First-principles data

vdW-DF2 run on CrMn2Ga [P4/mmm], (110) surface, 8.0 Å film (remark: doubtful) finished: net spin moment = 1.6 μB per atom
r2SCAN+D3(BJ) run on TaPt2SSe5 [Cm], neutral selenium monovacancy (site 1 of 5), pure-element reservoirs, 36-atom supercell (remark: doubtful: a reported test of magnetic order or of stability may not show what is said of it) finished: formation energy = 0.3 eV
HISS run on ScHf4Rh5 [P4/mmm] finished: calculated Eg = 0.0 eV
GGA-PBEsol run on CoPt3Ni3 [R3m], (11-20)-oriented surface, 6.6 Å thick layer finished: nearest-neighbor distance averaged over all atoms = 2.419 angstrom, geometric slab thickness excluding atomic radii = 5.333 angstrom, smallest interatomic separation = 2.309 angstrom
rMS-RPBEl run on TaPd3, (10-10) film, about 14 Å thick ({10-10} on the underlying hexagonal axes) finished: work function = 4.6 eV
HSE06 hybrid DFT run on ordered SrAg2Sb0.5As1.5 [C222], arsenic-site tin (8-fold site), 1/9 substitution finished: substitutional energy = 0.0 eV
GGA-PBEsol run on Ta4V2C3 [P3m1], neutral V vacancy (site 1 of 2), 36-atom cell, from the pure elements finished: formation energy = 4.9 eV
DFT-LDA run on Y2ZnIn [P4/mmm], (110)-oriented surface, 12.7 Å thick layer finished: electronic DOS in a window of about ±0.2 eV centered on the Fermi energy = 1.005 states/eV per atom
GGA-PBEsol run on TmSeO3Cl [Pnma], (010)-oriented surface, 6.9 Å thick layer finished: γ_surf = 0.4 J/m²
GGA-PBEsol run on ordered Sn0.4Si0.2Ge0.4 [C2/m], (010)-oriented surface, 3.8 Å thick layer finished: calculated Eg = 0.0 eV
HSE06 hybrid DFT run on ScSb (scandium monoantimonide) [P63/mmc], (11-20)-oriented surface, 8.2 Å thick layer (remark: doubtful: this k-mesh is coarse for a metal) finished: IP = 4.6 eV
r2SCAN meta-GGA run on K2CuPbN6O12 [Fmmm], neutral copper self-interstitial, simulation box of 44 atoms finished: net spin magnetization integrated over the cell = 1 μ_B
PET-OMat-S (machine-learned potential) run on Pd8ZnIn2 [C2/m] finished: ΔHf = -0.4 eV/atom
r2SCAN+rVV10 run on ZrCuGa [F-43m], (110)-oriented surface, 12.5 Å thick layer finished: electronic DOS in a window of about ±0.2 eV centered on the Fermi energy = 0.402 states/eV per atom
PBEsol+DMFT run on HfCo6Zn5, (010) surface slab, thickness ≈ 12 Å, indexed as {110} in the underlying cubic cell, Li substituted for the outermost Zn finished: maximum long-time d-shell magnetic moment in the paramagnetic phase = 0.753 μ_B, maximum instantaneous local moment of a d shell = 1.517 μ_B, QP mass enhancement = 2.058
GGA-PBEsol run on Rh4CuAl3 [Pmmm], copper-site nickel, 1/4 substitution finished: substitutional energy = 0.2 eV
r2SCAN meta-GGA run on ordered Mg0.25Cd0.5Hg0.25S [Pm], neutral magnesium on the cadmium site (site 1 of 2), simulation box of 32 atoms finished: average displacement of first-nearest-neighbor atoms away from the defect site = -0.081 angstrom, maximum host-atom displacement Δr_max = 0.087 angstrom
DD-RSH-CAM run on Ag2ZnSiTe4 [I-42m], Sb substituting for Si, 1 in 5 (remark: doubtful) finished: calculated widest gap in the density of states around EF = 0.585 eV, net spin magnetization integrated over the cell = 1 μ_B
r2SCAN meta-GGA run on Ru2CuAl3 [P4/mmm], (101) surface, 11.4 Å film finished: γ_surf = 2.6 J/m²
r2SCAN meta-GGA run on Y2Cu3AlGa [Cm] finished: electronic DOS in a window of about ±0.4 eV centered on the Fermi energy = 0.520 states/eV per atom, G_VRH = 41.04 GPa, isotropic Young's modulus in the Voigt–Reuss–Hill (VRH) scheme = 106.5 GPa, Y2Cu3Ga2–Y2Cu3Al2 mixing energy (C2/m endmembers as reference) = 3.737 meV/atom, polycrystalline Poisson's ratio ν (Hill average) = 0.298, longitudinal sound speed in the polycrystalline material = 4.822 km/s
HSE06 hybrid DFT run on Pd8AgZn2 [Immm] (remark: doubtful: it includes the strain energy of another functional's geometry) finished: ΔHf = -0.3 eV/atom
DFT-LDA run on ordered In0.5Ga2.5NAs2 [Pm], arsenic-site selenium (site 3 of 4), 1/8 substitution finished: calculated occupied-unoccupied gap = 0.000 eV
B3LYP run on ordered Mg0.25Cd0.5Hg0.25Se [I-42m], mercury-site zinc, 1/5 substitution finished: calculated widest gap in the density of states around EF = 1.914 eV, calculated occupied-unoccupied gap = 1.914 eV
rVV10 run on W3ReSe8 [Imm2], selenium-site phosphorus (site 4 of 4), 1/16 substitution finished: substitutional energy = -0.1 eV
MS1 run on Nb2Pd2SiGe [Pmn21] (remark: doubtful: it includes the strain energy of another functional's geometry) finished: ΔHf = -0.7 eV/atom
vdW-DF-cx run on W2Al5 [P4/mbm], neutral aluminum on the tungsten site, 42-site supercell, μ_W at the W-rich limit (remark: doubtful: it includes the strain energy of another functional's geometry) finished: formation energy = 0.1 eV
WC run on AgBiSF2 [Cmcm], (110)-oriented surface, 11.0 Å thick layer finished: IP = 6.0 eV
GGA-PBEsol run on Ag7AuCuSn2 [Cm] (remark: doubtful: the cell and its end members may not have kept one structure) finished: Au8CuSn2–Ag8CuSn2 mixing energy (C2/m endmembers as reference) = -8.724 meV/atom
r2SCAN meta-GGA run on Cr2InCl6 [P-31m], (10-11) surface, 12.7 Å film finished: nearest-neighbor distance averaged over all atoms = 2.421 angstrom, geometric slab thickness excluding atomic radii = 11.54 angstrom, smallest interatomic separation = 2.343 angstrom
GGA-PBEsol run on Rh2NiZn4 [I4/mmm], Ga substituting for Zn, 1 in 16 finished: substitutional energy = -0.7 eV
HSE12s run on Cu2ZnGeTe4 [I-42m], Si substituting for Ge, 1 in 4 finished: calculated widest gap in the density of states around EF = 0.509 eV, calculated occupied-unoccupied gap = 0.509 eV
TM run on VCo3Ga2 [P4/mmm], (110) surface, 7.6 Å film (remark: doubtful: it includes the strain energy of another functional's geometry) finished: γ_surf = 2.5 J/m²